First-principles data

1. O4ThTi (I41/a): PBEsol average volume per atom 12.8 Å^3/atom